Calculated properties

| Compound | Case | Theory | Remark | Result |
|---|---|---|---|---|
| initially bare Si(100), with buckled dimers (p(2×2)), after adding 13.5 F per nm² | one impact of a neutral 50 eV Ar atom, incident along the normal, aimed at a point 0.1 Å from the middle of the widest gap between the top atoms, on a line that passes 1.44 Å from F 0.5 Å below the top and 0.89 Å from Si 3.5 Å below the top, slab at 0 K, depths below the host's highest atom, negative above it | r²SCAN molecular dynamics | one trajectory, not a mean | rise in potential energy 515.3 fs into the simulation 15.25 eV |
| amorphous In-Ga-Zn oxide (In:Ga:Zn = 5:1:6) | Zn atom (bonded to 4 O; 3.86 Å from the defect) at an O vacancy (charge +2; the missing O was bonded to 2 In and 2 Zn; nearest metals Zn at 2.2 Å, In at 2.2 Å, Zn at 2.6 Å, In at 2.6 Å and Ga at 3.3 Å) | r²SCAN | not checked against measurements; a learned potential made the glass; without the cell's charged background, about 0.2 eV higher per unit of positive charge; with the core hole its sign may differ | ΔE_B(Zn 1s, initial state) with respect to the pristine-film Zn average 0.15 eV; initial-state Zn 1s core-level binding energy shift relative to the same atom in the defect-free structure 0.02 eV |